## CuZnSi4O10 in P4/ncc, #130
r²SCAN results
computed least direct gap: 2.03 eV

## SrCa2Al4 in Immm, #71
r²SCAN results
elastic constant (C11): 29.7 GPa
elastic constant (C12): 26.5 GPa
elastic constant (C13): 27.4 GPa
elastic constant (C22): 111 GPa
elastic constant (C23): 20.5 GPa
elastic constant (C33): 91.2 GPa